| formula | symmetry | system | functional | remark | result |
|---|---|---|---|---|---|
| model SiOCH: methylated a-SiO2, 2.8 Si-CH3 nm⁻², 1.4 OH nm⁻² | - | reaction O-H* + SiMe2(nBu)(NMe2) → O-SiMe2(nBu)* + HNMe2 (SiMe2(nBu)(NMe2) = butyl(dimethylamino)dimethylsilane), supercell area of 1.45 nm² | rev-vdW-DF2//r²SCAN+rVV10 | r2SCAN+rVV10 missed its lab check on barriers; one patch of a glass that a learned potential made; the slab may have a lower form | energy barrier with respect to the adsorbed state 0.57 eV; transition-state energy referenced to the reactants at infinite separation -0.45 eV |
| P42/nmc HfO2 containing 6.25 cation% La, 6.25 cation% Sc and compensating vacancies on 3.12% of O sites | - | zero external stress, random alloy modelled by one Hf28La2Sc2O62 SQS | PBEsol | not checked against measurements; the tetragonal cell is distorted, and is tetragonal only on average | ⟨ε∞⟩ 5.12 |
| clean ruthenium (0001) surface | - | dichlorobis(cyclopentadienyl)hafnium adsorbed on a full inhibitor layer of (dimethylamino)trimethylsilane (bound by SiMe3(NMe2) → SiC5H14N* + ½ H2; 1.9 per nm²), less one molecule per cell,, supercell area of 1.57 nm² | transition-state theory on r²SCAN+rVV10 | not checked against measurements; with estimated vibrations | Arrhenius E_des for intact molecular desorption at 250 °C 1.91 eV; log10 of the desorption prefactor of the molecularly adsorbed species in s⁻¹ at 250 °C 19.2; log10 of the first-order rate constant for molecular desorption in s⁻¹ at 150 °C -3.6; log10 of the first-order rate constant for molecular desorption in s⁻¹ at 250 °C 0.8; log10 of the first-order rate constant for molecular desorption in s⁻¹ at 350 °C 3.7 |
| the reaction CH3CNHCH2* → CH3CNCH2* + H* on Ni/Si-terminated NiSi(111) | - | - | rev-vdW-DF2 | not checked against measurements | ΔEr (each adsorbed species calculated separately) -0.41 eV |
| amorphous In-Ga-Zn oxide (In:Ga:Zn = 2:3:1) | - | O atom (bonded to 2 Ga and 1 Zn at 1.83 to 2.00 Å), defect-free, quenched sample 1 | r²SCAN | such values missed their lab check; a learned potential made the glass | ¹⁷O C_Q 4.23 MHz; quadrupole asymmetry parameter η 0.89 |
| a Ga dangling bond (backed by two As and one O) near the interface of Al2O3 on Ga-terminated GaAs(001) | - | 0.8 Å into the GaAs from interface 1, the upper cation-terminated (001) face of GaAs against Al2O3, total charge +1, reaction: Ga-H → bare Ga + H in a nearby bond | HISS | one path at one site in one model; the bonds that change differ from those named; the products have a lower arrangement; not checked against measurements | activation energy for the reverse reaction, Ea,r 0.22 eV |
| PrScO3 crystallized in a perovskite lattice | - | Pnma, relaxed to zero stress, pseudocubic a ≤ b ≤ c, monodomain, T = 0 K, strain held fixed | r²SCAN+rVV10 with its own Born charges and ε∞ | - | a-axis static dielectric constant 23.2; static permittivity εb 23.4; static k value in the c direction 23.4 |
| glassy Na2Si2O5 | - | reaction Na-O + H2O → Na-OH + H-O of one molecule with one Na-O bond, single typical site, bond length 2.2 Å, first shell of target Na: 6 O, of leaving O: 1 Si and 3 Na, angles to the bond at O: 93°, 103°, 124° | PBE0-D3(BJ) on r²SCAN+rVV10 geometries | a learned potential made the glass; the attacked bond doesn't fully break | calculated zone-center band gap of the transition-state supercell 5.83 eV; calculated band gap Eg of the simulation cell (Γ point, product) 5.69 eV |
| amorphous InGaZnO4 generated with a cooling rate of 3 K/ps | - | O atom (bonded to 2 In, 1 Ga and 1 Zn at 1.87 to 2.29 Å), undefected host, quenched structure no. 8 | r²SCAN | such values missed their lab check; a learned potential made the glass | ¹⁷O C_Q -2.11 MHz; quadrupole asymmetry parameter η 0.86 |
| monoclinic zirconium dioxide | P2_1/c | oxygen divacancy, charge -1, spin 1/2, on the O site with 4 Zr at a mean 2.21 Å and the O site with 4 Zr at a mean 2.21 Å, about Ci symmetry, nucleus: O with 3 Zr at 2.05 to 2.15 Å, 3.69 Å from the atom with the most spin, mean of 2 alike | DD-PBE0 on HSE06 geometries | - | isotropic hyperfine parameter a for ¹⁷O -2.84 MHz; anisotropic ¹⁷O hyperfine coupling constant b (A∥ = a + 2b) -0.49 MHz; ¹⁷O CQ -0.50 MHz; integrated spin magnetization in the atom's Voronoi volume 0.015 electrons |
| pseudomorphic Hf on bare TiN(111), ending in Ti | - | 1 monolayer | r²SCAN+rVV10 | the slab's magnetism may be an artefact | E_vac − EF 4.56 eV; nearest-neighbor distance from the first layer to substrate Ti 3.03 Å; Bader partial charge per atom in the first layer -0.33 e; top-layer spin magnetic moment per atom (Hirshfeld, absolute value) 0.35 μB; d-band centre of the outermost atomic layer, referenced to the Fermi energy 1.79 eV |
| aqueous cleavage of the Al-O bond of Al(OH)2(H2O)-OSi(OH)3 (a cluster model of a silicate of Al) by two HF | - | via initial addition of the incoming ligand to the metal, 1 M etchant as a preformed complex, 3 added explicit waters | PBE0-D3(BJ)/SMD//B3LYP-D4 | this method missed its lab check; includes the metal's uptake of water; the metal may hold too few waters; forms with a further bridge, which can be much lower, were left out | relative Gibbs energy of IM3 (bond unbroken, new non-aqua ligand on the metal center, separated reactants = 0, 25 °C) -54.4 kJ mol⁻¹; free energy of the Al–O bond-breaking transition state TS4 relative to the isolated reactants at 25 °C -44.8 kJ mol⁻¹; relative free energy of the product complex (PC) at 25 °C, with the sum of the isolated reactants set to zero -71.8 kJ mol⁻¹ |
| La-doped HfO2/SiO2 on Si(001) | - | mean line of the regular O atoms inside the amorphous HfO2 in a stack | HSE06 ΔSCF | one small model of the interface; includes this model's interface dipole | O 1s photoelectron peak shift in binding energy, zeroed at the mean line within the amorphous SiO2 film on the channel's upper side -2.17 eV |
| IrAl | Pm-3m | fluorine interstitial, 1 bar F2 atmosphere, in the absence of compound formation | r²SCAN | not checked against measurements; the real crystal is probably full of vacancies, unlike this ideal one | log₁₀ solubility of F (F/host atomic ratio) at 100 °C -30.7; log₁₀ solubility of F (F/host atomic ratio) at 400 °C -18.7; log₁₀ solubility of F (F/host atomic ratio) at 800 °C -13.0 |
| 3C-silicon carbide | F-43m | oxygen at the carbon position, defects of charge +2 at 1 × 10²⁰ cm⁻³, no scattering by free electrons or holes | r²SCAN + T-matrix and Boltzmann transport | this method missed its lab check on dopants that give free carriers; the defect's scattering is probably a little low; may not be converged in the phonon mesh | κL (300 K, defect IFC perturbation only) 282 W/mK |
| Pca2₁ Hf0.5Zr0.5O2 with 12.5% Ti on the cation sites | - | zero external stress, random alloy modelled by one Hf14Zr14Ti4O64 SQS | PBEsol | - | orientationally averaged static dielectric constant, clamped cell 29.2; εaa(0) at fixed strain, a being the long axis 24.6; constant-strain static dielectric constant, b-axis component 32.2; static k value along the polar c axis at fixed strain 30.7 |